crystal	symmetry	theory	transverse speed of sound in a polycrystal [km/s]	elastic Debye temperature [K]
Li2Tl2SSe3	C2	PBEsol	1.478	166.9
monoclinic Zn3CdSTe3	#8	Stillinger-Weber (force field)	2.189	242.3
Co4Al2InGe	Pmmm	PET-OMat-S (machine-learned potential)	2.743	392.2
CaPb2WO6	C2/m	HSEsol	2.136	297.7
Bi4AsPSe3S	Cm	PET-OMAD-S (machine-learned potential)	1.557	174.8
α-zirconium monosilicide	#62	PBEsol	4.173	532.0
triclinic GaPO2S2	#1	PBEsol	2.536	313.5
orthorhombic SrLaAgSeTe2	#63	PBEsol	1.915	205.9